First-principles data

When substitutional W in cubic diamond (C) (net charge +1, 1 unpaired e⁻, 1E20 defects/cc, temperature 300 K, relaxation-time approx., free-carrier scattering omitted) is calculated with r²SCAN + T-matrix and Boltzmann transport (remark: this method missed its lab check on dopants that give free carriers; leaves out scattering by the defect's spin or reorientation; rough, as its electronic state depends on the k-points; the force constants are rough), the phonon frequency f_50 at 50% of the accumulated κ_ph is 14 THz and the phonon mean free path (MFP) at which cumulative κ reaches 50% of the total is 78 nm.